Sr3Mn2P4 (C2/m)
functional: r2SCAN meta-GGA
density: 3.83 g/cm³
cohesive energy: 3.81 eV/atom

NaLi5(CO3)3 (P1)
functional: HSE06 hybrid DFT
density: 2.23 g/cm³
energy above competing phases: 22 meV/atom

UHfO4 (No. 166)
functional: r2SCAN+U
density: 10.86 g/cm³
energy above competing phases: 104 meV/atom

BaFe(PO4)2 (No. 12)
functional: r2SCAN+U
density: 3.93 g/cm³
energy above competing phases: 53 meV/atom
states at Fermi level: 0.24 per eV per atom

Sr2HfZrO6 (Fm-3m)
functional: r2SCAN meta-GGA
density: 6.36 g/cm³
energy above competing phases: 44 meV/atom
cohesive energy: 6.85 eV/atom

Na3TaS4 (No. 217)
functional: DFT (PBE)
density: 3.34 g/cm³
cohesive energy: 4.08 eV/atom

CrF2 (Im-3m)
functional: r2SCAN+U
density: 1.92 g/cm³
energy above competing phases: 152 meV/atom
experimental value: CrF2 (monoclinic, P21/c): density 3.79 g/cm³

MnNb2S4 (No. 7)
functional: r2SCAN+rVV10
density: 4.98 g/cm³
energy above competing phases: -21 meV/atom
cohesive energy: 5.50 eV/atom
experimental value: Mn0.5NbS2 (alloy, hexagonal): density 4.71 g/cm³